Calculated properties

compound & space group & case & theory & median phonon mean free path for heat conduction [nm] & median group velocity v$_{g}$ of the heat carriers [km/s] & thermal-conductivity-weighted median phonon lifetime [ps] \\
\hline
6H-BaTcO$_{3}$ & - & at 300 K & r²SCAN & 39 & 3.0 & 13 \\
zinc metasilicate ilmenite & - & at 300 K & r²SCAN & 48 & 4.5 & 9.4 \\
MgMnSc$_{4}$S$_{8}$ & R3m & at 600 K & r²SCAN & 32 & 3.0 & 8.8 \\
GaGeMoO$_{6}$ & P4$_{2}$nm & at 600 K & r²SCAN+U & 19 & 4.1 & 4.0 \\
α-cadmium diphosphide & - & at 300 K & r²SCAN & 340 & 2.4 & 130 \\
Ba$_{3}$Mn$_{2}$ZrO$_{9}$ & P6$_{3}$/mmc & at 600 K & r²SCAN+U & 22 & 3.1 & 6.3 \\
HfTiO4 & P2/c & at 300 K & r²SCAN & 14 & 3.1 & 4.6 \\
Mn$_{3}$CrO$_{6}$ & R$\bar{3}$ & at 300 K & r²SCAN+U & 73 & 4.1 & 12 \\